Within PBEsol, LaYO₃ (space group P3m1, #156) (1:1 superlattice) is found to have a highest Γ-point phonon frequency of the simulation cell of 492.2 cm⁻¹. Within PET-OMAD-S (machine-learned potential), ZrTi₂VGe₄ (space group Pmmm, #47) is found to have a highest Γ-point phonon frequency of the simulation cell of 317.5 cm⁻¹. HfTiSi₂C₄ (space group P3m1, #156) (1:1 superlattice) was studied in MACE-MPA-0+D3(BJ) (machine-learned potential), where its highest Γ-point phonon frequency of the simulation cell equals 705.4 cm⁻¹. Within PBEsol, Cd₄TeSSe₂ (space group P3m1, #156) (1:1 superlattice) is found to have a highest Γ-point phonon frequency of the simulation cell of 269.3 cm⁻¹. Al₂Ga₂SbAs₃ (space group P3m1, #156) (2:2 superlattice) was studied in GFN1-xTB (tight binding), where its highest Γ-point phonon frequency of the simulation cell equals 336.3 cm⁻¹. Within PET-OMat-S (machine-learned potential), NaLiBi2Te4 (space group I-4m2) (1 + 1 superlattice) is found to have a highest Γ-point phonon frequency of the simulation cell of 160.6 cm⁻¹. Within MACE-MPA-0+D3(BJ) (machine-learned potential), CsLaHf₂O₆ (space group Amm2, #38) is found to have a highest Γ-point phonon frequency of the simulation cell of 744.2 cm⁻¹. Within PBE+D3(BJ), W2S3Se (space group P3m1) is found to have a highest Γ-point phonon frequency of the simulation cell of 430.4 cm⁻¹.